Within r²SCAN+rVV10, a 6-atom Ni cluster on bare ZrN(100) (lowest heaped or upright form) is found to have a minimum Ni–Ni distance within the cluster of 2.22 angstrom, a shortest adsorbate–N(surface) distance of 1.82 angstrom, a net atomic charge summed over the cluster, Bader method of -1.42 e, a total Hirshfeld spin moment of the cluster of 3.1 μ_B and an adhesion energy of the cluster to the support, without cluster relaxation energy (positive = attractive) of 9.80 eV.
a 2-atom Ni cluster on Ru(0001) (lowest flat-lying form) was studied in r²SCAN+rVV10, where its minimum Ni–Ni distance within the cluster equals 2.41 angstrom, its shortest adsorbate–Ru(surface) distance equals 2.37 angstrom, its net atomic charge summed over the cluster, Bader method equals 0.05 e, its total Hirshfeld spin moment of the cluster equals 1.4 μ_B and its adhesion energy of the cluster to the support, without cluster relaxation energy (positive = attractive) equals 6.48 eV.
Within r²SCAN+rVV10, a 4-atom Ni cluster on monolayer h-BN (lowest flat-lying form) is found to have a minimum Ni–Ni distance within the cluster of 2.17 angstrom, a shortest adsorbate–N(surface) distance of 2.11 angstrom, a net atomic charge summed over the cluster, Bader method of 0.28 e, a total Hirshfeld spin moment of the cluster of 4.1 μ_B and an adhesion energy of the cluster to the support, without cluster relaxation energy (positive = attractive) of 1.26 eV.
an adsorbed nickel cluster of 6 atoms on clean AlN(10-10) (most stable horizontal arrangement) was studied in r²SCAN+rVV10, where its minimum Ni–Ni distance within the cluster equals 2.30 angstrom, its shortest adsorbate–N(surface) distance equals 1.85 angstrom, its net atomic charge summed over the cluster, Bader method equals -0.56 e, its total Hirshfeld spin moment of the cluster equals 4.2 μ_B and its adhesion energy of the cluster to the support, without cluster relaxation energy (positive = attractive) equals 9.60 eV.
Ni_4 on clean β-Si<sub>3</sub>N<sub>4</sub>(0001) (lowest-energy non-flat-lying structure) was studied in r²SCAN+rVV10 (remark: an atom lies within the surface; the surface is metastable, as it has a lower form), where its minimum Ni–Ni distance within the cluster equals 2.32 angstrom, its shortest adsorbate–N(surface) distance equals 1.89 angstrom, its net atomic charge summed over the cluster, Bader method equals 1.27 e, its total Hirshfeld spin moment of the cluster equals 5.1 μ_B and its adhesion energy of the cluster to the support, without cluster relaxation energy (positive = attractive) equals 10.79 eV.
Within r²SCAN+rVV10, Ni3/Cu(111) (most stable horizontal arrangement) is found to have a minimum Ni–Ni distance within the cluster of 2.31 angstrom, a shortest adsorbate–Cu(surface) distance of 2.38 angstrom, a net atomic charge summed over the cluster, Bader method of 0.11 e, a total Hirshfeld spin moment of the cluster of 2.7 μ_B and an adhesion energy of the cluster to the support, without cluster relaxation energy (positive = attractive) of 6.57 eV.
Within RPBE, Ni5/Co(0001) (most stable horizontal arrangement) is found to have a minimum Ni–Ni distance within the cluster of 2.44 angstrom, a shortest adsorbate–Co(surface) distance of 2.36 angstrom, a net atomic charge summed over the cluster, Bader method of -0.25 e, a total Hirshfeld spin moment of the cluster of 4.4 μ_B and an adhesion energy of the cluster to the support, without cluster relaxation energy (positive = attractive) of 9.12 eV.
a 2-atom Ni cluster on bare monoclinic HfO2(-111) (lowest flat-lying form) was studied in r²SCAN+rVV10, where its minimum Ni–Ni distance within the cluster equals 2.33 angstrom, its shortest adsorbate–O(surface) distance equals 1.97 angstrom, its net atomic charge summed over the cluster, Bader method equals 0.20 e, its total Hirshfeld spin moment of the cluster equals 2.0 μ_B and its adhesion energy of the cluster to the support, without cluster relaxation energy (positive = attractive) equals 3.89 eV.
6-atom Ni cluster supported on α-cristobalite SiO<sub>2</sub>(101) with a single-silanol density of 4.9 nm⁻² (lowest-energy non-flat-lying structure) was studied in r²SCAN+rVV10 (remark: may include a change of the surface itself), where its minimum Ni–Ni distance within the cluster equals 2.26 angstrom, its shortest adsorbate–O(surface) distance equals 2.01 angstrom, its net atomic charge summed over the cluster, Bader method equals 0.12 e, its total Hirshfeld spin moment of the cluster equals 6.0 μ_B and its adhesion energy of the cluster to the support, without cluster relaxation energy (positive = attractive) equals 2.15 eV.
Within r²SCAN+rVV10, an adsorbed nickel cluster of 5 atoms on clean TiN(100) (lowest-energy non-flat-lying structure) is found to have a minimum Ni–Ni distance within the cluster of 2.34 angstrom, a shortest adsorbate–N(surface) distance of 1.83 angstrom, a net atomic charge summed over the cluster, Bader method of -0.47 e, a total Hirshfeld spin moment of the cluster of 1.2 μ_B and an adhesion energy of the cluster to the support, without cluster relaxation energy (positive = attractive) of 7.83 eV.
Within r²SCAN+rVV10, a 3-atom Ni cluster on a free monolayer of MoS2, with one top S in 16 missing (lowest heaped or upright form) is found to have a minimum Ni–Ni distance within the cluster of 2.20 angstrom, a shortest adsorbate–S(surface) distance of 2.16 angstrom, a net atomic charge summed over the cluster, Bader method of 0.21 e, a total Hirshfeld spin moment of the cluster of 2.3 μ_B and an adhesion energy of the cluster to the support, without cluster relaxation energy (positive = attractive) of 5.64 eV.
a 4-atom Ni nanocluster on a single-layer 1T-HfS<sub>2</sub> nanosheet (most stable horizontal arrangement) was studied in r²SCAN+rVV10, where its minimum Ni–Ni distance within the cluster equals 2.35 angstrom, its shortest adsorbate–S(surface) distance equals 2.08 angstrom, its net atomic charge summed over the cluster, Bader method equals 0.60 e, its total Hirshfeld spin moment of the cluster equals 0.0 μ_B and its adhesion energy of the cluster to the support, without cluster relaxation energy (positive = attractive) equals 9.98 eV.
Within r²SCAN+rVV10, a cluster of 3 Ni atoms on the bare (0001) surface of α-Al<sub>2</sub>O<sub>3</sub> (lowest-energy non-flat-lying structure) (remark: the heaped form may be barely stable, or a saddle) is found to have a minimum Ni–Ni distance within the cluster of 2.19 angstrom, a shortest adsorbate–O(surface) distance of 1.95 angstrom, a net atomic charge summed over the cluster, Bader method of 0.00 e, a total Hirshfeld spin moment of the cluster of 2.3 μ_B and an adhesion energy of the cluster to the support, without cluster relaxation energy (positive = attractive) of 3.37 eV.
Ni_6 on clean β-Mo<sub>2</sub>N(001) (lowest-energy non-flat-lying structure) was studied in DFT-PBEsol, where its minimum Ni–Ni distance within the cluster equals 2.21 angstrom, its shortest adsorbate–N(surface) distance equals 1.84 angstrom, its net atomic charge summed over the cluster, Bader method equals -0.60 e, its total Hirshfeld spin moment of the cluster equals 0.9 μ_B and its adhesion energy of the cluster to the support, without cluster relaxation energy (positive = attractive) equals 13.44 eV.
Within r²SCAN+rVV10, a 3-atom Ni cluster on bare WC(0001), ending in W (lowest flat-lying form) is found to have a minimum Ni–Ni distance within the cluster of 2.58 angstrom, a shortest adsorbate–W(surface) distance of 2.40 angstrom, a net atomic charge summed over the cluster, Bader method of -1.07 e, a total Hirshfeld spin moment of the cluster of 0.0 μ_B and an adhesion energy of the cluster to the support, without cluster relaxation energy (positive = attractive) of 10.36 eV.
Within r²SCAN+rVV10, a 6-atom Ni cluster on monolayer MoSe2 (lowest flat-lying form) (remark: the flat form isn't level) is found to have a minimum Ni–Ni distance within the cluster of 2.27 angstrom, a shortest adsorbate–Se(surface) distance of 2.19 angstrom, a net atomic charge summed over the cluster, Bader method of 0.87 e, a total Hirshfeld spin moment of the cluster of 2.0 μ_B and an adhesion energy of the cluster to the support, without cluster relaxation energy (positive = attractive) of 6.66 eV.
Ni5/Ti(0001) (most stable horizontal arrangement) was studied in DFT-PBEsol (remark: the program warned about an electronic state; the slab's magnetism may be an artefact), where its minimum Ni–Ni distance within the cluster equals 2.48 angstrom, its shortest adsorbate–Ti(surface) distance equals 2.28 angstrom, its total Hirshfeld spin moment of the cluster equals 0.0 μ_B and its adhesion energy of the cluster to the support, without cluster relaxation energy (positive = attractive) equals 20.67 eV.
a 4-atom Ni cluster on monolayer WSe2 (lowest heaped or upright form) was studied in r²SCAN+rVV10, where its minimum Ni–Ni distance within the cluster equals 2.33 angstrom, its shortest adsorbate–Se(surface) distance equals 2.22 angstrom, its net atomic charge summed over the cluster, Bader method equals 0.50 e, its total Hirshfeld spin moment of the cluster equals 0.2 μ_B and its adhesion energy of the cluster to the support, without cluster relaxation energy (positive = attractive) equals 4.99 eV.
a 2-atom Ni cluster on bare MgO(100) (lowest heaped or upright form) was studied in r²SCAN+rVV10, where its minimum Ni–Ni distance within the cluster equals 2.08 angstrom, its shortest adsorbate–O(surface) distance equals 1.84 angstrom, its net atomic charge summed over the cluster, Bader method equals -0.17 e, its total Hirshfeld spin moment of the cluster equals 2.0 μ_B and its adhesion energy of the cluster to the support, without cluster relaxation energy (positive = attractive) equals 2.03 eV.
an adsorbed nickel cluster of 4 atoms on clean GaN(10-10) (most stable horizontal arrangement) was studied in r²SCAN+rVV10, where its minimum Ni–Ni distance within the cluster equals 2.31 angstrom, its shortest adsorbate–N(surface) distance equals 1.90 angstrom, its net atomic charge summed over the cluster, Bader method equals 0.66 e, its total Hirshfeld spin moment of the cluster equals 0.1 μ_B and its adhesion energy of the cluster to the support, without cluster relaxation energy (positive = attractive) equals 7.97 eV.
Within r²SCAN+rVV10, Ni6/Al(111) (lowest-energy non-flat-lying structure) is found to have a minimum Ni–Ni distance within the cluster of 2.37 angstrom, a shortest adsorbate–Al(surface) distance of 2.23 angstrom, a total Hirshfeld spin moment of the cluster of 0.6 μ_B and an adhesion energy of the cluster to the support, without cluster relaxation energy (positive = attractive) of 13.01 eV.
Within r²SCAN+rVV10, Ni_3 on fully CH<sub>3</sub>-terminated Si(111) (one CH<sub>3</sub> on each top Si atom) (most stable horizontal arrangement) (remark: an atom lies within the surface; the flat form isn't level) is found to have a minimum Ni–Ni distance within the cluster of 2.63 angstrom, a shortest adsorbate–Si(surface) distance of 2.24 angstrom, a total Hirshfeld spin moment of the cluster of 0.0 μ_B and an adhesion energy of the cluster to the support, without cluster relaxation energy (positive = attractive) of 9.62 eV.
Within DFT-PBEsol, a Ni cluster with 3 atoms on θ-TaN(0001), the next N sites being fully occupied by NH (lowest-energy non-flat-lying structure) (remark: an idealized termination) is found to have a minimum Ni–Ni distance within the cluster of 2.28 angstrom, a shortest adsorbate–N(surface) distance of 1.87 angstrom, a net atomic charge summed over the cluster, Bader method of 0.54 e, a total Hirshfeld spin moment of the cluster of 2.1 μ_B and an adhesion energy of the cluster to the support, without cluster relaxation energy (positive = attractive) of 4.06 eV.